crystal & symmetry & system & theory & remark & result \\
\hline
isolated Mg adatom on a 1T-PtSe2 monolayer & - & - & transition-state theory on r²SCAN+rVV10 & this method missed its lab check on barriers & rate per path of hopping in the easiest direction (25 °C) 8.2e+07 s⁻¹; rate per path of hopping in the easiest direction (100 °C) 7.9e+08 s⁻¹; rate per path of hopping in the easiest direction (250 °C) 1.1e+10 s⁻¹; rate per path of hopping in the easiest direction (400 °C) 4.4e+10 s⁻¹ \\
amorphous indium gallium zinc oxide with an atomic ratio of In:Ga:Zn = 3:1:2 & - & Ga atom (bonded to 5 O; to 4 O without the defect; 2.29 Å from the defect) at interstitial H (charge +1; as a hydroxyl; nearest metals Ga at 2.3 Å, In at 2.7 Å, In at 2.7 Å, In at 2.9 Å and In at 2.9 Å) & LAK on r²SCAN geometries & such values missed their lab check; a learned potential made the glass; includes a lasting rearrangement of the glass & quadrupole coupling C_Q of ⁷¹Ga -8.8 MHz \\
amorphous InGaZnO4 surface at a coverage of 6.9 OH per nm² & - & surface O atom (bonded to Zn and Ga, and to Si of the adsorbate; 0.5 Å below the adsorbate-free surface's top heavy atom) beside intact adsorbed SiH2(NHtBu)2, coverage 0.43 per nm² & r²SCAN ΔSCF on r²SCAN+rVV10 geometries & its lab check passed, but had no case like this; one small patch, and a learned potential made the glass; the surface is metastable, as it has a lower form; a bond of the surface opens & core-level O 1s binding energy (from the vacuum level of the adsorbate-free surface, calibrated to one measured line) 535.43 eV; core-level O 1s binding-energy shift (relative to the substrate's own line) 0.88 eV; initial-state part of the O 1s shift (relative to the substrate's own line) 0.18 eV; final-state (screening) part of the O 1s shift (relative to the substrate's own line) 0.70 eV \\
Mo(HCl)(NH2)Cl4 bound to the (001) face of β-Mo2N terminated by both molybdenum and nitrogen & - & - & RPBE//rev-vdW-DF2 & the same calculation in rev-vdW-DF2 missed its lab check; some starts fell apart, so it may be short-lived & formation energy (against Mo(s), HCl(g), NH3(g) and H2(g)) -3.04 eV \\
Re & #194 & Fe diffusion by exchange with a vacancy, on Re's site, paired with a vacancy of Re & RPBE on r²SCAN geometries & the same calculation in r2SCAN missed its lab check on differences between solutes & activation energy of diffusion with equilibrium vacancies 4.60 eV; activation energy of diffusion at a fixed vacancy concentration 1.47 eV \\
reaction of Ga(C2H5)(CH3O)2 with CH3OH to form Ga(CH3O)3 and C2H6 in the gas phase & - & - & ωB97X-D3(BJ) & - & reaction entropy at 298 K and 1 bar -10.9 J/(mol K); zero-point contribution to the reaction enthalpy 0.3 kJ/mol \\
InF3(01-12) & - & reaction In(acnac)2* + F* → In vacancy + InF(acnac)2(g) (acnac = 4-iminopent-2-en-2-olate) at a top In atom (originally bonded to 6 F), 1.17 nm² cell & ωB97M-V//r²SCAN+rVV10 & not checked against measurements; a state may be metastable; crowded by its periodic images & desorption energy of the etch product 4.22 eV \\
Si on C's site near the interface of nitrided SiO2 on the polar faces of 4H-SiC & - & 3.8 Å into the 4H-SiC from interface 1, the Si face, (0001), of 4H-SiC against nitrided SiO2, at a site bonded to 4 Si, Fermi level at the VBM of 4H-SiC, against Si and graphite & HSE & one site in one model; not checked against measurements & formation energy (charge +2) 3.82 eV; formation energy (charge +1) 3.54 eV; formation energy (charge 0) 3.83 eV \\
RP-structured Sr4Hf3O10 & - & (001) film at +2% biaxial strain, space group P21/c, the ideal Ruddlesden-Popper cell's axes a ≤ b, single domain at 0 K and fixed strain & DFT-LDA & not checked against measurements; the Ruddlesden-Popper cell can't hold tilts that may lower it & lowest principal static permittivity 17.8; middle principal static permittivity 27.5; highest principal static permittivity 46.1 \\
conversion of the ring species cyclo[C(CH2CO)CHCHCHCH]* to cyclo[C(CH2C)CHCHCHCH]* with release of O* onto Ir(100) & - & - & harmonic transition-state theory on RPBE//rev-vdW-DF2 & - & log10 of the forward rate constant in s⁻¹ (200 °C) 2.9; log10 of the forward rate constant in s⁻¹ (300 °C) 4.7; log10 of the forward rate constant in s⁻¹ (400 °C) 5.9; log10 of the backward rate constant in s⁻¹ (300 °C, per site at unit coverages) 5.1 \\
Mo(C6H6)2* dissociation into Mo(C6H6)* and C6H6* on O-precovered Mo(110) (11.4 O/nm²) & - & 1.75 nm² cell & rev-vdW-DF2 & this method puts whole depositions too far uphill; includes a transfer of charge that depends on the cell, and is probably overstated; the layer rearranges into a higher form than its reference, and a lower one may exist; the layer has a lower arrangement that the search missed & reaction energy (each species adsorbed separately) -0.94 eV \\
aqueous cleavage of the Si-O bond of Si(CH3)(OH)2-OSi(OH)3 (a cluster model of a low-k organosilicate) by HO2⁻ with its O-O bond intact & - & 3 further explicit waters, etchant at 1 mol/L, associative path & LC-ωPBE-D3(BJ)/SMD//B3LYP-D4 & this method missed its lab check; the change with temperature is unreliable & log10 of the Eyring rate per bond in s⁻¹ (80 °C, 1 mol/L of etchant) 1.9 \\